Simulation summary

amorphous TiO2 surface with an OH density of 4.1 nm⁻², reaction O-H* + MoCl5 → O-MoCl4* + HCl at a full inhibitor layer of butanethiol (bound by BuSH + OH* → C4H9S* + H2O; 2.7 per nm²), 1.46 nm² supercell by rev-vdW-DF2//r²SCAN+rVV10 (remark: not checked against measurements; one patch of a glass that a learned potential made; other bonds change too) → reaction energy to the fully separated products, referenced to the separated reactants 0.02 eV
TiN(111) surface with 1 ML of F at the lattice positions of the next N layer, reaction F* + aniline → NHPh* + HF, 0.93 nm² supercell by optB88-vdW//r²SCAN+rVV10 (remark: not checked against measurements) → E(adsorbed products) − E(separated reactants) 0.88 eV, reaction energy to the fully separated products, referenced to the separated reactants 1.13 eV, byproduct desorption energy, E_des 0.25 eV
reaction cod* + O* → cyclo[CH2CH2CHCHCH2CHCHCH]* + OH* on Cu(111), cod: 1,5-cyclooctadiene by optB88-vdW//rev-vdW-DF2 (remark: not checked against measurements) → reaction energy for separately adsorbed reactants and products -0.03 eV
the reaction CNH* → CN* + H* on Mo/Si-terminated tetragonal MoSi2(110) by optB88-vdW//rev-vdW-DF2 (remark: not checked against measurements) → reaction energy for separately adsorbed reactants and products 0.37 eV
bare ruthenium(0001), reaction Ru(tmm)(CO)3 → Ru(tmm)(CO)2* + CO* (Ru(tmm)(CO)3 = tricarbonyl(trimethylenemethane)ruthenium) at a full inhibitor layer of butylamine (bound by BuNH2 → C4H10N* + ½ H2; 2.5 per nm²), 1.57 nm² supercell by r²SCAN+rVV10 (remark: not checked against measurements; the inhibitors move aside, over an unknown barrier) → E(adsorbed products) − E(separated reactants) -3.54 eV
MoOCl3(ads) → MoOCl2(ads) + Cl(ads) on the Mo(110) surface by optB88-vdW//rev-vdW-DF2 (remark: this method puts whole depositions too far uphill) → reaction energy for separately adsorbed reactants and products -0.40 eV
bare W(110), reaction HfCl4 → HfCl3* + Cl* at a full inhibitor layer of acetic acid (bound by AcOH → C2H3O2* + ½ H2; 7.4 per nm²), 1.48 nm² cell by r²SCAN+rVV10 (remark: not checked against measurements; the inhibitors move aside, over an unknown barrier) → E(adsorbed products) − E(separated reactants) 0.22 eV
the reaction CH3CH(CH2)CH3* → CH3CH(CH2)CH2* + H* on Al/Ir-terminated IrAl(110) by optB88-vdW//rev-vdW-DF2 (remark: not checked against measurements) → reaction energy for separately adsorbed reactants and products -0.18 eV
the reaction Ni(CH2CCH2)* → Ni* + CH2CCH2* on Si-terminated NiSi2(111) by optB88-vdW//rev-vdW-DF2 (remark: this method puts whole depositions too far uphill) → reaction energy for separately adsorbed reactants and products -0.30 eV
β-Si3N4(0001) slab carrying 6.0 OH and 6.0 NH surface groups per nm², reaction OH* + AcOH → OAc* + H2O (AcOH = acetic acid), 1.50 nm² supercell by optB88-vdW//r²SCAN+rVV10 (remark: not checked against measurements; the slab has a lower form) → E(adsorbed products) − E(separated reactants) -0.29 eV, reaction energy to the fully separated products, referenced to the separated reactants -0.11 eV, byproduct desorption energy, E_des 0.18 eV
reaction Ni(acac)2* → Ni(CH3C(O)CC(CH3)O)(acac)* + H* on Al/Ni-terminated NiAl(110), acac: acetylacetonate by rev-vdW-DF2 (remark: this method puts whole depositions too far uphill) → reaction energy for separately adsorbed reactants and products -0.90 eV
the reaction Al(acac)(CH3)* → Al(acac)* + CH3* on Al-terminated θ-CuAl2(001), acac: acetylacetonate by r²SCAN+rVV10//rev-vdW-DF2 (remark: this method puts whole depositions too far uphill; the surface itself rearranges) → reaction energy for separately adsorbed reactants and products 0.96 eV